DFT results

Within RPBE//r2SCAN+rVV10, the reaction PH3(g) → PH2* + H* (dissociative adsorption) at the two atoms of one dimer (bare Si and bare Si) on clean (2×1)-reconstructed Si0.25Ge0.75(001) under −3.0% epitaxial strain, matched to Si (cell cross-section 2.36 nm² parallel to the surface) (remark: not checked against measurements; one random arrangement of the alloy) is found to have an adsorption energy before reaction (negative if bound) of -0.58 eV and a reaction energy (from the separated reactants to the product) of -1.60 eV.
Bis(cyclopentadienyl)dihydridomolybdenum adsorbed on a full inhibitor layer of acetic acid (bound by AcOH + OH* → C2H3O2* + H2O; 5.4 per nm²), less one molecule per cell, on amorphous Al2O3 surface with an OH density of 7.2 nm⁻² (cell footprint 1.11 nm²) was studied in transition-state theory on rev-vdW-DF2//r2SCAN+rVV10 (remark: not checked against measurements; one patch of a glass that a learned potential made; the reference layer relaxed to a lower form; the slab has a lower form; with estimated vibrations), where its Arrhenius activation energy of molecular desorption (250 °C) equals 0.56 eV, its log10 of the rate constant of molecular desorption in s⁻¹ (150 °C) equals 10.4, its log10 of the rate constant of molecular desorption in s⁻¹ (250 °C) equals 11.7 and its log10 of the rate constant of molecular desorption in s⁻¹ (350 °C) equals 12.5.
defect complex V_O + 2 H near the heterointerface of an amorphous HfO2 film on amorphous InGaZnO4 (6.3 Å from interface 1 on the amorphous InGaZnO4 side) was studied in HISS (remark: one site in one model; includes a wider rearrangement of the stack; the passivant doesn't stay bonded at the defect; not checked against measurements), where its binding energy (positive if bound) relative to 2 free H atoms (Fermi level at the CBM of amorphous InGaZnO4) equals 4.79 eV.
Within r2SCAN+rVV10, wurtzite-structure AlN containing 25 at.% zinc and 25 at.% titanium relative to total cations (σ = 0, single SQS configuration, Al24Zn12Ti12N48) is found to have a mean Born effective charge of Al (perpendicular to c) of 2.75 e, a mean Born effective charge of Al (along c) of 2.86 e, a mean Born effective charge of Zn (perpendicular to c) of 1.91 e, a mean Born effective charge of Zn (along c) of 2.07 e, a mean Born effective charge of Ti (perpendicular to c) of 3.55 e and a mean Born effective charge of Ti (along c) of 3.81 e.